[r2SCAN on HSE06 geometries] zinc-blende SiGe (F-43m), C on Si's site next to a vacancy of Si, an ordered alloy, charge -1, spin 1/2, about Cs symmetry, nucleus: Ge with 3 Si at 2.41 to 2.44 Å, with the most spin, mean of 2 alike (remark: the ground state is unsure; may be spin-contaminated; the isotropic part lacks core polarization): isotropic ⁷³Ge hyperfine constant = -137 MHz, ⁷³Ge dipolar hyperfine constant T (A∥ = a_iso + 2T) = -12.2 MHz
[r2SCAN on HSE06 geometries] Ge, Ge vacancy neighboring a Ge vacancy, at the measured lattice, charge -3, spin 1/2, about C1 symmetry, nucleus: Ge with 3 Ge at 2.48 to 2.50 Å, 3.34 Å from the atom with the most spin (remark: probably depends on the cell's size; sensitive to the k-mesh; rough, as it's sensitive to the k-mesh; the isotropic part lacks core polarization): isotropic ⁷³Ge hyperfine constant = -30.8 MHz, ⁷³Ge dipolar hyperfine constant T (A∥ = a_iso + 2T) = -1.47 MHz
[DD-PBE0 on HSE06 geometries] low quartz (SiO2), substitutional Ge impurity at the Si site neighboring a substitutional B impurity at the Si site, charge 0, spin 1/2, about C1 symmetry, nucleus: Ge with 4 O at 1.72 to 1.77 Å, part of the defect, 1.77 Å from the atom with the most spin (remark: the isotropic part lacks core polarization): isotropic ⁷³Ge hyperfine constant = 25.2 MHz, ⁷³Ge dipolar hyperfine constant T (A∥ = a_iso + 2T) = 0.59 MHz
[DD-PBE0 on HSE06 geometries] α-quartz GeO2 (P3_121), H at an interstitial site neighboring a vacancy on the O sublattice, charge 0, spin 1/2, about C1 symmetry, nucleus: Ge with 3 O at 1.78 to 2.17 Å, 2.78 Å from the atom with the most spin (remark: this charge is never the stable one; the isotropic part lacks core polarization): isotropic ⁷³Ge hyperfine constant = -641 MHz, ⁷³Ge dipolar hyperfine constant T (A∥ = a_iso + 2T) = -2.89 MHz
[PBEsol on HSE06 geometries] diamond cubic Si (Fd-3m), Ge on Si's site next to Zn on Si's site, charge 0, spin 1, about Cs symmetry, nucleus: Ge with 3 Si at 2.37 to 2.40 Å and 1 Zn at 2.50 Å, part of the defect and with the most spin (remark: the ground state is unsure; the isotropic part lacks core polarization): isotropic ⁷³Ge hyperfine constant = -13.3 MHz, ⁷³Ge dipolar hyperfine constant T (A∥ = a_iso + 2T) = -4.76 MHz
[r2SCAN on HSE06 geometries] beta-Si3N4 (P63/m), Ge on N's site, charge -2, spin 1/2, on the N site with 3 Si at a mean 1.74 Å, about Cs symmetry, nucleus: Ge with 3 Si at 2.19 to 2.22 Å, part of the defect, 2.19 Å from the atom with the most spin (remark: this charge is never the stable one; the isotropic part lacks core polarization): isotropic ⁷³Ge hyperfine constant = 2.50 MHz, ⁷³Ge dipolar hyperfine constant T (A∥ = a_iso + 2T) = 0.28 MHz
[hybrid DFT (HSE06)] GaN, vacancy on the Ga sublattice neighboring a substitutional Ge impurity at the Ga site, charge 0, spin 1, about C1 symmetry, nucleus: Ge with 4 N at 1.79 to 1.91 Å, part of the defect, 5.12 Å from the atom with the most spin (remark: the isotropic part lacks core polarization): isotropic ⁷³Ge hyperfine constant = 0.19 MHz, ⁷³Ge dipolar hyperfine constant T (A∥ = a_iso + 2T) = -0.02 MHz